Calculations on Ni3In2Bi in P6/mmm (P6/mmm order with 33% unlike pairs) with hybrid DFT (HSE06) yield a calculated band gap of 0.0 eV.